| formula | symmetry | theory | calculated bandgap energy [eV] |
|---|---|---|---|
| Sr2Ni2SnSi3 | Cm | HSE | 0.00 |